At the r2SCAN+rVV10 level, coherently strained Fe on TiN(111) with a full O monolayer where the next N layer would sit shows a min(ε<sub>1</sub>, ε<sub>2</sub>) of the film vs its own bcc (110), tensile positive of 4.6 %, a larger principal misfit strain relative to its own bcc (110) (tensile positive) of 28.1 % and a biaxial misfit strain relative to fcc (111) at equal atomic volume (tensile positive) of 17.4 %.
According to r2SCAN+rVV10, a free-standing (101) film of 6 cation layers cut from tetragonal (P42/nmc) HfO2 (indexed on a 3.6 × 3.6 × 5.2 Å cell, bare, doped with 2 In for Hf and 1 O vacancy per 45 Å² cell, dopants in the second cation layer) (remark: not checked against measurements; the doped film is only metastable) has an average ECN of In of 6.45, an average nearest-neighbor bond length of In of 2.226 Å, a mean QTAIM charge of In of 2.01 e, a smallest indium–indium spacing of 3.51 Å, a shortest In–V_O distance of 4.06 Å and a mean bond-vector change far from the dopant atoms of 0.02 Å.